First-principles data

| Crystal | Space group | Method | Remark | Maximum local moment m_max [Bohr magnetons] | net magnetization [T] | Magnitude of the spin polarisation P at the Fermi energy [%] | Energy of the lowest non-ferromagnetic order relative to the ferromagnetic state [meV per magnetic atom] |
|---|---|---|---|---|---|---|---|
| tetragonal Sc₄Mg₃ | I4/mmm | r2SCAN+rVV10 | the magnetic order is undecided | 0.39 | 0.00 | 0.00 | -1 |